formula	space group	theory	result
Cs4La3YS8	#166	r2SCAN+rVV10	electron density of states mass 0.98 m_e; effective density of conduction states at 300 K 2.4e+19 per cm³; distance to the next conduction band 0.01 eV; hole mass 1.5 m_e; hole density of states mass 3.4 m_e; effective density of valence states at 300 K 1.6e+20 per cm³
RbLa2CuSe3S	#63	r2SCAN+rVV10	electron density of states mass 0.80 m_e; effective density of conduction states at 300 K 1.8e+19 per cm³; distance to the next conduction band 0.00 eV; hole mass 4.1 m_e; hole density of states mass 6.2 m_e; effective density of valence states at 300 K 3.8e+20 per cm³
ZnCl2	#137	r2SCAN+rVV10	electron density of states mass 0.38 m_e; effective density of conduction states at 300 K 6e+18 per cm³; distance to the next conduction band 1.12 eV; hole mass 2.4 m_e; hole density of states mass 5.0 m_e; effective density of valence states at 300 K 2.8e+20 per cm³
C3H6ClN3O4	#36	r2SCAN+rVV10	electron density of states mass 6.7 m_e; effective density of conduction states at 300 K 4.3e+20 per cm³; distance to the next conduction band 0.00 eV; hole mass 6.6 m_e; hole density of states mass 10 m_e; effective density of valence states at 300 K 8e+20 per cm³
K5HCl4	#166	r2SCAN+rVV10	electron density of states mass 0.47 m_e; effective density of conduction states at 300 K 8.1e+18 per cm³; distance to the next conduction band 0.45 eV; hole mass 6.4 m_e; hole density of states mass 7.9 m_e; effective density of valence states at 300 K 5.5e+20 per cm³
Ca5MnP4	#8	r2SCAN meta-GGA	electron density of states mass 0.69 m_e; effective density of conduction states at 300 K 1.4e+19 per cm³; distance to the next conduction band of its spin 0.26 eV; hole mass 2.9 m_e; hole density of states mass 4.4 m_e; effective density of valence states at 300 K 2.3e+20 per cm³
LiGa2SbO6	C2/c	r2SCAN meta-GGA	electron density of states mass 0.34 m_e; effective density of conduction states at 300 K 4.9e+18 per cm³; distance to the next conduction band 2.53 eV; hole mass 3.0 m_e; hole density of states mass 9.4 m_e; effective density of valence states at 300 K 7.2e+20 per cm³
LiScW2O8	C2/c	r2SCAN meta-GGA	electron density of states mass 4.2 m_e; effective density of conduction states at 300 K 2.1e+20 per cm³; distance to the next conduction band 0.18 eV; hole mass 4.4 m_e; hole density of states mass 8.3 m_e; effective density of valence states at 300 K 6e+20 per cm³
BiTeO4F	#12	r2SCAN meta-GGA	electron density of states mass 1.8 m_e; effective density of conduction states at 300 K 6.1e+19 per cm³; distance to the next conduction band 0.19 eV; hole mass 1.1 m_e; hole density of states mass 3.3 m_e; effective density of valence states at 300 K 1.5e+20 per cm³
CsLiSeCl6	#149	r2SCAN+rVV10	electron density of states mass 9.0 m_e; effective density of conduction states at 300 K 6.7e+20 per cm³; distance to the next conduction band 0.01 eV; hole mass 14 m_e; hole density of states mass 20 m_e; effective density of valence states at 300 K 2.3e+21 per cm³
BaZrO3	#167	r2SCAN meta-GGA	electron density of states mass 1.5 m_e; effective density of conduction states at 300 K 4.8e+19 per cm³; distance to the next conduction band 0.00 eV; hole mass 2.1 m_e; hole density of states mass 7.3 m_e; effective density of valence states at 300 K 4.9e+20 per cm³
CsTl2MnBr5	I4/mcm	r2SCAN+U+rVV10	electron density of states mass 0.93 m_e; effective density of conduction states at 300 K 2.3e+19 per cm³; distance to the next conduction band of its spin 0.25 eV; hole mass 1.6 m_e; hole density of states mass 8.7 m_e; effective density of valence states at 300 K 6.4e+20 per cm³